{"compound": "Al4As3Sb", "space_group": "R3m", "system": "-2% biaxial strain in the (0001) plane", "method": "PET-OMAD-S (machine-learned potential)", "remark": "without LO-TO splitting", "highest zone-center phonon frequency [cm⁻¹]": 372}
{"compound": "TiMoAl4", "space_group": "No. 38", "method": "revTPSS", "remark": "doubtful: it includes the strain energy of another functional's geometry", "formation energy [eV per atom]": -0.30}
{"compound": "Hf2Ti7", "space_group": "Amm2", "system": "+1% uniaxial strain along [100]", "method": "DFT (LDA)", "lattice constant a [Å]": 2.877, "lattice constant b [Å]": 13.56, "lattice constant c [Å]": 7.878, "density [g/cm³]": 7.475, "mean distance to the nearest neighbour [Å]": 2.652, "shortest distance from Hf to its first shell of neighbours [Å]": 2.594}
{"compound": "ordered Hf0.5Zr0.5N", "space_group": "No. 164", "method": "AM05", "density of states within about 0.2 eV of the Fermi level [states/eV per atom]": 0.365, "mean Fermi velocity [10⁵ m/s]": 4.136}